DFT results

Calculations on the Sb PKA in gallium(III) antimonide (space group F-43m) (bonded to 4 Ga, 144-atom cell at 0 K, kicked along [-0.2 -1 -0.57], 29° from pointing at a bonded neighbour, on a line that passes 1.3 Å from the Ga atom 2.3 Å ahead, one trajectory after a recoil of 14.3 eV) with RPBE on r2SCAN geometries (remark: not checked against measurements) yield a total formation energy of the relaxed residual defects of 3.15 eV. Calculations on a recoiling As atom in AlAs (space group F-43m) (bonded to 4 Al, 144-atom cell at 0 K, kicked along [0.17 -1 0.01], 48° from pointing at a bonded neighbour, on a line that passes 1.6 Å from the Al atom 4.4 Å ahead) with r2SCAN molecular dynamics (remark: not checked against measurements) yield a stored energy E_stored of the relaxed displacement damage from a primary knock-on atom of 17.2 eV of 7.84 eV. With PBEsol on r2SCAN geometries, we obtain for the S PKA in moly disulfide (2H polytype, bonded to 3 Mo, 150-atom cell at 0 K, at r2SCAN+rVV10's lattice, kicked about 3° off the line of one of its bonds, away from that neighbour, 98° from pointing at a bonded neighbour, 133° from the c axis, on a line that passes 0.2 Å from the S atom 4.8 Å ahead, one trajectory after a recoil of 9.09 eV) (remark: not checked against measurements) a total formation energy of the relaxed residual defects of 5.54 eV. Calculations on the O PKA in indium gallium zinc oxide (layered, Ga/Zn-ordered structure, axes b < a < c, bonded to 3 In and 1 Zn, 182-atom cell at 0 K, kicked along [0.54 -0.85 1], 38° from pointing at a bonded neighbour, on a line that passes 0.7 Å from the O atom 4.7 Å ahead, one trajectory after a recoil of 18.8 eV) with PBEsol on r2SCAN geometries (remark: not checked against measurements) yield a total formation energy of the relaxed residual defects of 5.56 eV. Calculations on the F PKA in aluminium trifluoride (α-AlF3 structure, bonded to 2 Al, 176-atom cell at 0 K, kicked along [-0.81 -0.19 1 0.1], 79° from pointing at a bonded neighbour, on a line that passes 0.8 Å from the F atom 3.3 Å ahead, one trajectory after a recoil of 35.7 eV) with PBEsol on r2SCAN geometries (remark: not checked against measurements; may depend on the cell's size, as an interstitial ended nearer an image of its vacancy) yield a total formation energy of the relaxed residual defects of 5.20 eV. Calculations on the B PKA in boron nitride (space group F-43m) (bonded to 4 N, 184-atom cell at 0 K, kicked along [0.34 0.92 -1], 49° from pointing at a bonded neighbour, on a line that passes 0.6 Å from the B atom 2.5 Å ahead) with r2SCAN molecular dynamics (remark: not checked against measurements) yield a stored energy E_stored of the relaxed displacement damage from a primary knock-on atom of 74 eV of 14.16 eV. Calculations on the O PKA in disilicon dinitride oxide (sinoite structure, axes c < b < a, bonded to 2 Si, 200-atom cell at 0 K, kicked along [-0.39 1 -0.21], 48° from pointing at a bonded neighbour, on a line that passes 0.6 Å from the N atom 2.6 Å ahead, one trajectory after a recoil of 22.6 eV) with RPBE on r2SCAN geometries (remark: not checked against measurements) yield a total formation energy of the relaxed residual defects of 9.02 eV. Calculations on the Sb PKA in diantimony tritelluride (tetradymite structure, bonded to 6 Te, 140-atom cell at 0 K, at r2SCAN+rVV10's lattice, kicked along [-0.49 -0.51 1 -0.26], 24° from pointing at a bonded neighbour, on a line that passes 1.3 Å from the Te atom 2.9 Å ahead, one trajectory after a recoil of 13.1 eV) with r²SCAN (remark: not checked against measurements) yield a total formation energy of the relaxed residual defects of 2.92 eV. Calculations on the Ga PKA in gallium mononitride (space group P63mc) (wurtzite structure, bonded to 4 N, 192-atom cell at 0 K, kicked along [0.78 0.11 -0.89 -1], 52° from pointing at a bonded neighbour, on a line that passes 1.1 Å from the Ga atom 4.4 Å ahead, one trajectory after a recoil of 29.7 eV) with HSE06 on r2SCAN geometries (remark: not checked against measurements) yield a total formation energy of the relaxed residual defects of 11.38 eV. Calculations on the W PKA in tungsten(IV) sulfide (2H polytype, bonded to 6 S, 150-atom cell at 0 K, at r2SCAN+rVV10's lattice, kicked about 3° off [10-10], 65° from pointing at a bonded neighbour, on a line that passes 1.4 Å from the W atom 2.8 Å ahead, one trajectory after a recoil of 35.7 eV) with PBEsol on r2SCAN geometries (remark: not checked against measurements) yield a total formation energy of the relaxed residual defects of 9.68 eV. Calculations on the Ga PKA in gallium monophosphide (space group F-43m) (bonded to 4 P, 144-atom cell at 0 K, kicked along [-1 0.15 0.55], 46° from pointing at a bonded neighbour, on a line that passes 1.1 Å from the P atom 4.4 Å ahead, one trajectory after a recoil of 27.1 eV) with HSE06 on r2SCAN geometries (remark: not checked against measurements; may depend on the cell's size, as an interstitial ended nearer an image of its vacancy; run without spin, though a magnetic state lies lower) yield a total formation energy of the relaxed residual defects of 7.91 eV. Calculations on a recoiling Si atom in SiO2 (α-quartz structure, bonded to 4 O, 180-atom cell at 0 K, kicked along [0.27 -1 0.73 -0.64], 49° from pointing at a bonded neighbour, on a line that passes 1.2 Å from the O atom 3.3 Å ahead, one trajectory after a recoil of 35.7 eV) with r²SCAN (remark: not checked against measurements) yield a total formation energy of the relaxed residual defects of 5.18 eV. With r²SCAN, we obtain for a recoiling P atom in InP (space group F-43m) (bonded to 4 In, 144-atom cell at 0 K, kicked about 3° off [-1-1-1], 3° from pointing at a bonded neighbour, on a line that passes 0.1 Å from the In atom 2.5 Å ahead, one trajectory after a recoil of 17.2 eV) (remark: not checked against measurements) a total formation energy of the relaxed residual defects of 5.48 eV. Calculations on the Se PKA in tungsten(IV) selenide (2H polytype, bonded to 3 W, 150-atom cell at 0 K, at r2SCAN+rVV10's lattice, kicked along [-0.18 -0.82 1 0.12], 50° from pointing at a bonded neighbour, on a line that passes 0.8 Å from the W atom 4.1 Å ahead, one trajectory after a recoil of 51.4 eV) with RPBE on r2SCAN geometries (remark: not checked against measurements) yield a total formation energy of the relaxed residual defects of 6.70 eV.